DFT results

crystal & space group & case & functional & result \\
\hline
Ti2GaGe3 & Amm2 & - & r²SCAN & atomic volume 15.9 Å³ per atom \\
SnSrRb2Te4(100) & I-42m, #121 & t_film = 13.0 Å & LDA & ionization energy 5.44 eV \\